compound & symmetry & system & functional & energy relative to the P3m1 order with 20% unlike pairs [meV/atom] \\
\hline
ordered Mg$_{0.25}$Cd$_{0.25}$Zn$_{0.5}$S & #156 & P3m1 ordered phase, 40% dissimilar pairs & DFT-PBEsol & 2.523 \\